## IrCuO4 [I41md], (110) surface, 8.8 Å film
LDA results
remark: doubtful: it includes the strain energy of another functional's geometry
specific surface energy: 1.91 J m⁻²

## Sc3CP [Cmcm], (110) surface, 13.3 Å film
PET-OMAD-S (machine-learned potential) results
specific surface energy: 1.73 J m⁻²

## tetragonal CePdAl3(1 0 0), 8.5 Å thin film
r2SCAN results
specific surface energy: 1.49 J m⁻²

## BaSr8Ca4 [I4/m], (100) surface, 7.4 Å film
PBEsol results
specific surface energy: 0.47 J m⁻²

## Y2C [Fd-3m], (001) surface, 12.8 Å film
MS0 results
remark: doubtful: it includes the strain energy of another functional's geometry
specific surface energy: 0.87 J m⁻²

## monoclinic InSb3Se6(0 1 0) [P21/m, #11], 8.2 Å thin film
LDA results
remark: doubtful: it includes the strain energy of another functional's geometry
specific surface energy: 0.40 J m⁻²

## tetragonal CoPt4Zn(1 1 0) [P4/mmm, #123], 5.8 Å thin film
PBEsol+SOC results
specific surface energy: 2.26 J m⁻²

## rhombohedral CaPuO4(11-20) [R-3m, #166], 7.7 Å thin film
HSE06 results
remark: doubtful: it includes the strain energy of another functional's geometry
specific surface energy: 0.55 J m⁻²